First-principles data

According to rev-vdW-DF2, *CF₂O → *CF₂ + *O over Rh(111) has an O-C bond length in the transition state (breaking bond) of 2.05 Å, a rigid-slab imaginary frequency at the first-order saddle point, given as a positive number of 437 cm^-1, a transition-state net Bader charge of the adsorbate of -0.73 e and an E_ZPE(TS) − E_ZPE(IS) of -0.05 eV.

At the rev-vdW-DF2 level, the reaction CH2ICHO* → CH2ICH* + O* on Ru(0001) (remark: further bonds break past the saddle) shows an O-C bond length in the transition state (breaking bond) of 1.97 Å, a rigid-slab imaginary frequency at the first-order saddle point, given as a positive number of 362 cm^-1, a transition-state net Bader charge of the adsorbate of -0.80 e and an E_ZPE(TS) − E_ZPE(IS) of -0.06 eV.